Simulation summary

a-InGaZnO₄ (cooling rate 3 K/ps), O atom (bonded to 1 Ga and 3 Zn; 2.99 Å from the defect) at an O vacancy holding one H (charge -1; as H on metal; the missing O was bonded to 2 In and 1 Zn; nearest metals In at 1.8 Å, In at 1.8 Å, Zn at 2.0 Å, Ga at 3.0 Å and Ga at 3.4 Å) by r²SCAN (remark: such values missed their lab check; a learned potential made the glass; metals trap two of the electrons, and in HSE06 such forms are almost never as stable as charge +1) → ¹⁷O quadrupolar coupling constant C_Q 3.15 MHz, η (EFG) 0.40